Simulation summary

With DFT (PBE), we obtain for a sheet of InB2N3 (+3% uniaxial strain in its plane, at right angles to a shortest lattice vector) an ionization potential of 5.19 eV.
With PBEsol+SOC, we obtain for a sheet of ZrTi2SnS8 (strained +1% along both in-plane axes) an ionization potential of 6.23 eV.
Calculations on a sheet of WSSe with r2SCAN+SOC yield an ionization potential of 5.34 eV.
With HSEsol, we obtain for a sheet of Mo2S3Se (remark: doubtful) an ionization potential of 5.99 eV.
Calculations on a sheet of SnS (keeping the SnSe lattice) with DFT (LDA) yield an ionization potential of 5.02 eV.
Calculations on a sheet of InGaNb2S4Se4 with hybrid DFT (HSE06) (remark: doubtful) yield an ionization potential of 5.89 eV.
Calculations on a sheet of BiSbSeTe2 (strained +1% along both in-plane axes) with hybrid DFT (HSE06) (remark: doubtful) yield an ionization potential of 5.51 eV.
With DFT (PBEsol), we obtain for a sheet of ZrS2 an ionization potential of 6.37 eV.
Calculations on a sheet of HfS2 with DFT (PBE) yield an ionization potential of 6.43 eV.
Calculations on a sheet of MgGeBr5Cl with HSE06@PBE (remark: doubtful) yield an ionization potential of 7.94 eV.
With DFT (r2SCAN), we obtain for a sheet of In4TeSeS2 (uniaxial ΔL/L0 = -2% along the in-plane direction orthogonal to a shortest lattice vector) (remark: doubtful) an ionization potential of 6.20 eV.
Calculations on a sheet of WS2 (+0.5% biaxial strain in its plane) with HSE06@PBE yield an ionization potential of 5.92 eV.